First-principles data

With DFT (r2SCAN), we obtain for InSbO₄ (P2₁/c) a maximum polar-mode LO frequency ωLO of 758 cm-1.

Calculations on HfP₄S₁₂ (I4₁/a) with DFT (r2SCAN) yield a maximum polar-mode LO frequency ωLO of 627 cm-1.

With r2SCAN and r2SCAN+rVV10, we obtain for VAg₃Se₄ (P4̄3m) a maximum polar-mode LO frequency ωLO of 310 cm-1.

With DFT (r2SCAN), we obtain for TaLaSr₂N₄ (Pmn2₁) a maximum polar-mode LO frequency ωLO of 797 cm-1.

Calculations on BiCrTeO6 (P-31c) with r2SCAN+U and HSE06 yield a maximum polar-mode LO frequency ωLO of 715 cm-1.

With r2SCAN and HSE06, we obtain for MnSrOSe (P2₁/m) a maximum polar-mode LO frequency ωLO of 644 cm-1.

With r2SCAN+U and HSE06, we obtain for FeP₂TeO₈ (P1̄) a maximum polar-mode LO frequency ωLO of 1275 cm-1.

Calculations on monoclinic V₂O₃ with r2SCAN+U and HSE06 yield a maximum polar-mode LO frequency ωLO of 767 cm-1.

Calculations on Al₂Mg₂SrN₄ (Cm) with DFT (r2SCAN) yield a maximum polar-mode LO frequency ωLO of 815 cm-1.

With DFT (r2SCAN), we obtain for ZnCdGe₂As₄ (I4̄) a maximum polar-mode LO frequency ωLO of 276 cm-1.

Calculations on WScN₃ (P2₁/m) with DFT (r2SCAN) yield a maximum polar-mode LO frequency ωLO of 1019 cm-1.

Calculations on double perovskite OsInCa₂O₆ with r2SCAN and HSE06 yield a maximum polar-mode LO frequency ωLO of 737 cm-1.

Calculations on spinel Sc₂CdSe₄ with r2SCAN and r2SCAN+rVV10 yield a maximum polar-mode LO frequency ωLO of 302 cm-1.

Calculations on SiTe (C2) with r2SCAN and r2SCAN+rVV10 yield a maximum polar-mode LO frequency ωLO of 491 cm-1.

Calculations on Tm2CuB4O10 (P21/c) with r2SCAN and HSE06 yield a maximum polar-mode LO frequency ωLO of 1303 cm-1.

Calculations on NiSb2F8 (C2/c) with r2SCAN+U and HSE06 yield a maximum polar-mode LO frequency ωLO of 643 cm-1.